Boltzmann equation in PET-MAD, on a structure that the potential relaxed and DFT didn't predicts that ordered BeGe0.5Si0.5N2 (I-42m, No. 121) (temperature: 300) has a share of the lattice thermal conductivity that is tunnelling between modes at 300 K by the Boltzmann equation in a learned potential of 0.19 %, a share of the heat-carrying phonons' scattering that is by four-phonon collisions at 300 K by the Boltzmann equation in a learned potential of 1.5 %, a free path beyond which half of the heat is carried at 300 K by the Boltzmann equation in a learned potential of 220.0 nm, a lattice thermal conductivity along a at 300 K by the Boltzmann equation in a learned potential of 99.33 W/(m K), a lattice thermal conductivity along b at 300 K by the Boltzmann equation in a learned potential of 99.33 W/(m K) and a lattice thermal conductivity along c at 300 K by the Boltzmann equation in a learned potential of 65.97 W/(m K).
phonons at Γ and the response to a field (r2SCAN+rVV10) gives BaAc3Co3NiC8 (P41, No. 76) (temperature: 600, bands: hse06, carriers: electrons, doping: 19) a static permittivity, as AMSET was given it of 31.5 and a polar phonon's effective energy of 25 meV.
r2SCAN+rVV10 gives Be3TeS2 (Cmc21, No. 36) a shear modulus of 58 GPa and a Young's modulus of 142 GPa.
r2SCAN+U predicts that CaFeSbO5 (C2/c, No. 15) has a magnetic moment of 0.00 μB/atom.